Calculated properties

Calculations on a neutral v_Pb center (next to 10 Pb and 2 Sb) in rhombohedral Pb5Sb (R32) (in the lead-rich limit, using a cell of 24 atoms) with MACE-MPA-0 (machine-learned potential) yield a formation energy of 0.28 eV. With PBE+D3(BJ), we obtain for a 2D form of 1T-HfS2 (P-3m1) (2-layer-thick film) an electron affinity χ of 5.20 eV. With PBEsol, we obtain for the (100) surface plane of tetragonal Hf3Ge2 (P4/mbm) (film thickness 3.6 Å) an E_vac − EF of 3.99 eV. With PBE, we obtain for the (101) surface of Nb2WMo2 (I4/mmm) (9.4 Å film) an E_vac − EF of 3.56 eV. With PBEsol, we obtain for a neutral v_Sc center in cubic Sn2Sc2O7 (Fd-3m) (44-atom host supercell) (remark: doubtful: the moment doesn't fit the electron count, so bands are partly filled on this k-mesh) a total spin magnetic moment of the cell of 2.752 μ_B and a highest spin magnetic moment among all atomic sites of 0.191 μ_B. Calculations on the (100) surface of monoclinic InGaO3 (C2/m) (12.7 Å film) with PBEsol yield a theoretical band-gap energy of 1.81 eV. Experiment gives bulk InGaO3 (β-Ga2O3 type, C2/m) a band gap of 3.3 eV (approximate). Calculations on trigonal Cd2SSe (P3m1) with HSE06 yield a theoretical band-gap energy of 1.66 eV. Calculations on a 2D form of monoclinic MoV2O8 (Cm) (1-layer) with r2SCAN+rVV10 yield an electron band mass of 1.01 mₑ. Calculations on orthorhombic ZnCdGeO4 (Imma) with PBE+D3(BJ) yield a theoretical band-gap energy of 0.81 eV. With PBEsol, we obtain for the (11-20) surface plane of hexagonal ZnSe (film thickness 6.0 Å) a surface energy γ of 0.39 J/m². As measured, ZnSe (F-43m) has a surface energy of 0.6 J/m² ((110) face, fracture energy, fracture experiments). Calculations on tetragonal CuSnO2 (P4mm) with rVV10 (remark: doubtful) yield a N(EF) of 0.388 states/eV per atom and an avg. Fermi velocity vF of 3.584 10⁵ m/s. With PBE, we obtain for hexagonal Mg3SeTe2 (P63mc) a mean atomic volume of 31.8 Å^3/atom. Calculations on orthorhombic Sn3Si3Ge10 (Imm2) with PBE yield an a-axis lattice constant of 8.307 Å, a unit-cell parameter b of 8.312 Å and a lattice parameter c of 11.76 Å. Calculations on a 2D form of monoclinic FePTe3 (C2/m) (1-layer) with optB88-vdW (remark: doubtful: the average over energy may be far from the value at the Fermi level itself, and can even change the other way) yield a density of electronic states g(E) within roughly 0.2 eV on either side of the Fermi level of 0.559 states/eV per atom. With PBEsol, we obtain for the (001) surface plane of monoclinic HfO2 (film thickness 5.3 Å) an electron affinity χ of 2.90 eV. In experiments on HfO2 (phase not stated), the electron affinity is 2.5 eV. Calculations on a W_Ti center (next to 2 C and 1 N) in orthorhombic Ti4CN (Cmmm) (1-in-16 replacement) with PET-OMAD-S (machine-learned potential) yield a substitution energy E_sub of 0.72 eV. Calculations on a neutral v_Ti center in tetragonal TiHfN2 (P4/mmm) (supercell size: 32 atoms, reference: pure elements) with PBEsol yield a formation energy of 2.88 eV. With LAK, we obtain for Mg2SnGeN4 (Pc) a theoretical band-gap energy of 2.65 eV. Calculations on the (110) surface plane of Heusler SnMnNi2 (film thickness 8.4 Å) with PBE yield a density of electronic states g(E) within roughly 0.2 eV on either side of the Fermi level of 0.617 states/eV per atom, a spin polarisation near the Fermi level of -29.35 % and a highest spin magnetic moment among all atomic sites of 3.878 μ_B. Calculations on an Ag_Pt center in monoclinic PtPdTe2 (P21/m) (25% Ag doping) with LAK yield a density of electronic states g(E) within roughly 0.4 eV on either side of the Fermi level of 0.458 states/eV per atom. Calculations on trigonal Sn2CuPt (P-3m1) with MACE-MPA-0 (machine-learned potential) yield a K0 of 83 GPa. With PBEsol, we obtain for a neutral H interstitial in TaSi2 (P3112) (27-atom cell, Ta-rich) a formation energy of 0.78 eV. With LDA, we obtain for the (10-10) surface plane of trigonal VTi2CN2 (P-3m1) (film thickness 10.4 Å) (remark: doubtful) an E_vac − EF of 4.06 eV. Calculations on a 2D form of monoclinic Sn2SSe3 (Pm) (1-layer) with PBE0@PBE (remark: doubtful) yield an electron affinity χ of 4.85 eV. Calculations on the (110) surface of B2 PdCu (Pm-3m) (14.7 Å film) with PET-MAD-S 1.6 (machine-learned potential) yield a surface energy γ of 1.65 J/m². With MACE-MPA-0 (machine-learned potential), we obtain for orthorhombic NbTaTi2O8 (Immm) a heat of formation of -2.96 eV/atom. With PBEsol, we obtain for monoclinic SnSi5Ge3C3 (Pm) a mean atomic volume of 16.2 Å^3/atom. With PBE, we obtain for a Ge_B center in tetragonal B2Te5 (I4/m) (1-in-8 replacement) an a-axis lattice constant of 8.010 Å, a lattice parameter c of 6.290 Å, a mean dopant–neighbour distance over the 4 closest atoms of 2.697 Å and a ΔV_atom/V_atom of 2.618 %. Calculations on the (0001) surface plane of hcp Ni (film thickness 16.1 Å) with LDA yield a total magnetic moment per atom of 0.60 Bohr magnetons per atom. Calculations on a 2D form of AlGaO3 with PBEsol yield an a-axis lattice constant of 2.974 Å and a height difference Δz between the highest and lowest atoms of 4.418 Å. With HSE06, we obtain for Si substituting for P (site 2 of 2) in In3P2As (P3m1) (1 in 8) (remark: doubtful) a total spin magnetic moment of the cell of 0.000 μ_B and a highest spin magnetic moment among all atomic sites of 0.000 μ_B. With B3LYP, we obtain for the (10-10) surface plane of trigonal Al3In3P3Sb2As (P31m) (film thickness 12.6 Å) an electron affinity χ of 3.47 eV.